Simulation summary

oxygen on the Ru(0001)-supported Pt monolayer following 3 L O2 exposure at 250 K | the mean of r2SCAN and BEEF-vdW | chemisorption energy of the last oxygen atoms added -0.37 eV | mean adsorption energy of oxygen -0.31 eV
oxygen on the W(110)-supported Mo monolayer following 150 L O2 exposure at 400 K | r2SCAN (VASP) | chemisorption energy of the last oxygen atoms added -3.40 eV | mean adsorption energy of oxygen -4.06 eV
oxygen on Ru(0001), after 100 L of O2 at 300 K | the mean of r2SCAN and BEEF-vdW | chemisorption energy of the last oxygen atoms added -1.92 eV | mean adsorption energy of oxygen -2.33 eV
oxygen on Mo(110), after 3 L of O2 at 350 K | the mean of r2SCAN and BEEF-vdW | chemisorption energy of the last oxygen atoms added -3.96 eV | mean adsorption energy of oxygen -4.19 eV
O/Ir(111) (100 L O2 at 300 K) | r2SCAN (VASP) | chemisorption energy of the last oxygen atoms added -1.37 eV | mean adsorption energy of oxygen -1.51 eV
O/Rh(111) (30 L O2 at 200 K) | r2SCAN (VASP) | chemisorption energy of the last oxygen atoms added -1.55 eV | mean adsorption energy of oxygen -1.94 eV
oxygen on the Ir(111)-supported Pt monolayer following 1000 L O2 exposure at 450 K | r2SCAN (VASP) | chemisorption energy of the last oxygen atoms added -0.73 eV | mean adsorption energy of oxygen -0.66 eV
O/V(110) (300 L O2 at 250 K) | the mean of r2SCAN and BEEF-vdW (remark: a bulk oxide is more stable) | chemisorption energy of the last oxygen atoms added -2.47 eV | mean adsorption energy of oxygen -4.30 eV
O/Nb(110) (10 L O2 at 450 K) | the mean of r2SCAN and BEEF-vdW | chemisorption energy of the last oxygen atoms added -4.47 eV | mean adsorption energy of oxygen -4.69 eV
oxygen on the Ir(111)-supported Rh monolayer following 100 L O2 exposure at 300 K | the mean of r2SCAN and BEEF-vdW | chemisorption energy of the last oxygen atoms added -1.51 eV | mean adsorption energy of oxygen -1.74 eV
oxygen on the Au(111)-supported Pd monolayer following 300 L O2 exposure at 600 K | r2SCAN (VASP) | chemisorption energy of the last oxygen atoms added -1.45 eV | mean adsorption energy of oxygen -1.47 eV
O/Cu(111) (30 L O2 at 400 K) | the mean of r2SCAN and BEEF-vdW (remark: a bulk oxide is more stable; a saddle wasn't confirmed) | chemisorption energy of the last oxygen atoms added -1.55 eV | mean adsorption energy of oxygen -1.61 eV
oxygen on the Re(0001)-supported Ru monolayer following 30 L O2 exposure at 400 K | the mean of r2SCAN and BEEF-vdW (remark: a saddle wasn't confirmed) | chemisorption energy of the last oxygen atoms added -1.99 eV | mean adsorption energy of oxygen -2.49 eV
O/Zr(0001) (10 L O2 at 450 K) | the mean of r2SCAN and BEEF-vdW | chemisorption energy of the last oxygen atoms added -5.84 eV | mean adsorption energy of oxygen -5.95 eV
O/Al(111) (1000 L O2 at 250 K) | r2SCAN (VASP) | chemisorption energy of the last oxygen atoms added -5.05 eV | mean adsorption energy of oxygen -5.05 eV
O/Ni(111) (30 L O2 at 400 K) | BEEF-vdW (VASP) | chemisorption energy of the last oxygen atoms added -2.17 eV | mean adsorption energy of oxygen -2.20 eV
O/Ti(0001) (4.33 L O2 at 450 K) | BEEF-vdW (VASP) | chemisorption energy of the last oxygen atoms added -5.50 eV | mean adsorption energy of oxygen -5.66 eV
O/Ta(110) (13.7 L O2 at 350 K) | r2SCAN (VASP) | chemisorption energy of the last oxygen atoms added -5.17 eV | mean adsorption energy of oxygen -5.24 eV
oxygen on the Pt(111)-supported Pd monolayer following 1 L O2 exposure at 450 K | r2SCAN (VASP) | chemisorption energy of the last oxygen atoms added -1.45 eV | mean adsorption energy of oxygen -1.45 eV
O/Co(0001) (3 L O2 at 300 K) | the mean of r2SCAN and BEEF-vdW (remark: a bulk oxide is more stable) | chemisorption energy of the last oxygen atoms added -2.20 eV | mean adsorption energy of oxygen -2.50 eV
O/Pd(111) (3 L O2 at 350 K) | PET-MAD (a learned potential) | chemisorption energy of the last oxygen atoms added -1.42 eV | mean adsorption energy of oxygen -1.89 eV
oxygen on the Ru(0001)-supported Pd monolayer following 10 L O2 exposure at 450 K | the mean of r2SCAN and BEEF-vdW | chemisorption energy of the last oxygen atoms added -0.77 eV | mean adsorption energy of oxygen -0.76 eV